Computed values

crystal, case, functional, remark, common logarithm of the rate coefficient for the reverse process (per second) at 250 °C, log10 of the fraction of impinging molecules that react at 250 °C
clean (110) facet of W, "reaction Mo(NMe2)4 → Mo(NMe2)3* + NMe2* (Mo(NMe2)4 = tetrakis(dimethylamido)molybdenum), 1.13 nm² surface unit cell, gas-phase pressure of 10 Pa", transition-state theory on optB88-vdW//r²SCAN+rVV10, "r2SCAN+rVV10 missed its lab check on sticking probabilities; a higher saddle may lie on the way; a lower, reacted state exists; other bonds change too", 4.0, 0.0